Calculated properties

| Crystal | Symmetry | Case | Method | Remark | Energy barrier [eV] |
|---|---|---|---|---|---|
| AlHf | Cmcm | vacancy-mediated Al self-diffusion jump, jump vector (1, 0.14, 0.5) in fractional coordinates, jump length 4.18 Å | RPBE | not checked against measurements; another atom leaves its site on the way | 4.58 |
| lutetium monosilicide (LuSi) | Cmcm | vacancy-mediated Si self-diffusion jump, jump vector (0, 0, -1) in fractional coordinates, jump length 3.75 Å | RPBE | not checked against measurements | 3.19 |
| lanthanum disilicide (LaSi2) | I4_1/amd | vacancy-mediated La self-diffusion jump, jump vector (0, -0.5, 0.25) in fractional coordinates, jump length 4.07 Å | r2SCAN | not checked against measurements | 3.28 |
| titanium disilicide (TiSi2) | Fddd | vacancy-mediated Si self-diffusion jump, jump length 2.79 Å, fractional displacement (0.5, -0.18, 0), axes set so that a < b < c | RPBE | not checked against measurements | 0.43 |
| TiSi | Pnma | jump of one host Ti atom into a neighboring Ti vacancy, 3.23 Å jump with fractional vector 0.15, 0.5, 0.5 | r2SCAN | not checked against measurements | 3.51 |
| ZrAl | Cmcm | jump of one host Al atom into a neighboring Al vacancy, 2.64 Å jump with fractional vector 0, -0.14, 0.5 | r2SCAN | not checked against measurements; not relaxed in its magnetic state | 1.12 |
| wolfram (W) | Im-3m | Mg solute–vacancy exchange jump into a neighboring W site, jump vector (0.5, 0.5, 0.5) in fractional coordinates, jump length 2.74 Å | PBEsol | not checked against measurements | 0.63 |
| Al | Fm-3m | jump of one solute Co atom into a neighboring Al vacancy, 2.83 Å jump with fractional vector 0, 0.5, 0.5 | RPBE | not checked against measurements | 1.22 |
| columbium (Nb) | Im-3m | Co solute–vacancy exchange jump into a neighboring Nb site, jump vector (0.5, 0.5, 0.5) in fractional coordinates, jump length 2.86 Å | r2SCAN | not checked against measurements | 1.07 |
| metallic silver (Ag) | Fm-3m | Cr solute–vacancy exchange jump into a neighboring Ag site, jump vector (0, 0.5, 0.5) in fractional coordinates, jump length 2.9 Å | RPBE | not checked against measurements | 0.58 |
| iridium (Ir) | Fm-3m | Mn solute–vacancy exchange jump into a neighboring Ir site, jump vector (0, 0.5, 0.5) in fractional coordinates, jump length 2.72 Å | RPBE | not checked against measurements | 1.18 |
| elemental tantalum (Ta) | Im-3m | Co solute–vacancy exchange jump into a neighboring Ta site, jump vector (0.5, 0.5, 0.5) in fractional coordinates, jump length 2.86 Å | RPBE | not checked against measurements | 0.93 |